Simulation summary

[rVV10] MoPtS3Se in Pm: volume = 21.1 Å³ per atom
[GFN1-xTB (tight binding)] Zr2SnPtS8 (zirconium tin platinum sulfide) in #12, (100) in-plane biaxial strain of -1.2%: volume = 20.1 Å³ per atom
[Stillinger-Weber (force field)] Cd2SeTe in #115: volume = 30.7 Å³ per atom
[PBE] antiperovskite Sc3AlC: volume = 18.3 Å³ per atom